Calculated properties

Calculations on a Cl atom (in Cl4Mo; bonded to Mo, and to 3 Nb of the surface; one of 4 alike) of the adsorbed product of the step MoCl5 → MoCl4* + Cl* on clean (110) surface of niobium (surface coverage 0.81 nm⁻²) with r2SCAN+rVV10 (remark: the product may have lower forms) yield a chlorine–molybdenum bond length of 2.52 Å, a minimum adsorbate–substrate bond length d(Cl–Nb) of 2.64 Å, a d_max(Cl–Nb) to the surface of 2.74 Å and a Δz above the uppermost heavy atom of the adsorbate-free surface of 2.1 Å.